Calculated properties

Mg2(BO3)F (space group Pnma, orthorhombic) | DFT (r2SCAN) | net moment: 0.00 μB/atom
Y2Mn5Co12 (space group R3m) | DFT (r2SCAN) | net moment: 1.94 μB/atom
Ti2In2N (space group P63/mmc, hexagonal) | DFT (r2SCAN) | net moment: 0.00 μB/atom
calcium orthovanadate (space group Cmce, orthorhombic) | r2SCAN0 | net moment: 0.00 μB/atom